DFT results

[r²SCAN] cobalt monoaluminide (No. 221), in compression along [111], other stresses relaxed (remark: past the first instability in r2SCAN): lowest vibrational frequency of a small supercell strained 18% in compression (rigid translations removed, imaginary shown as negative) = 2.14 THz, lowest vibrational frequency of a small supercell strained 20% in compression (rigid translations removed, imaginary shown as negative) = -2.51 THz, lowest vibrational frequency of a small supercell strained 30% in compression (rigid translations removed, imaginary shown as negative) = -10.96 THz
[r²SCAN] titanium(III) nitride (No. 225), in shear on (111) along [11-2], other stresses relaxed (remark: past the first instability in r2SCAN): frequency of the softest non-translational phonon mode in a small supercell under 17.5% shear strain (negative values denote imaginary modes) = -1.42 THz, frequency of the softest non-translational phonon mode in a small supercell under 21% shear strain (negative values denote imaginary modes) = -2.51 THz, frequency of the softest non-translational phonon mode in a small supercell under 24.5% shear strain (negative values denote imaginary modes) = -3.45 THz, frequency of the softest non-translational phonon mode in a small supercell under 38.5% shear strain (negative values denote imaginary modes) = -9.91 THz
[r²SCAN] NiAl (Pm-3m), in shear on (110) along [1-10], other stresses relaxed: frequency of the softest non-translational phonon mode in a small supercell under 35% shear strain (negative values denote imaginary modes) = 3.67 THz, frequency of the softest non-translational phonon mode in a small supercell under 45.5% shear strain (negative values denote imaginary modes) = 1.90 THz
[r²SCAN] common salt (No. 225), in shear on (001) along [110], other stresses relaxed: frequency of the softest non-translational phonon mode in a small supercell under 28% shear strain (negative values denote imaginary modes) = 1.28 THz
[r²SCAN] Cu3Sn (No. 59), D0a structure, axes b < c < a, in tension along [100], other stresses relaxed: lowest vibrational frequency of a small supercell strained 8.8% in tension (rigid translations removed, imaginary shown as negative) = 0.70 THz
[r²SCAN] indium mononitride (No. 186), wurtzite structure, in shear on (10-10) along [-12-10], other stresses relaxed: frequency of the softest non-translational phonon mode in a small supercell under 21% shear strain (negative values denote imaginary modes) = 1.79 THz
[r²SCAN] wolfram (No. 223), A15 structure, in tension along [110], other stresses relaxed (remark: past the first instability in r2SCAN): lowest vibrational frequency of a small supercell strained 17.5% in tension (rigid translations removed, imaginary shown as negative) = -1.57 THz
[r²SCAN] ZrN (Fm-3m), under a constant hydrostatic pressure of 8 GPa, in shear on (110) along [1-10], other stresses relaxed, stress and strain counted from the hydrostatic state (remark: past the first instability in r2SCAN): frequency of the softest non-translational phonon mode in a small supercell under 14% shear strain (negative values denote imaginary modes) = -4.13 THz, frequency of the softest non-translational phonon mode in a small supercell under 17.5% shear strain (negative values denote imaginary modes) = -7.38 THz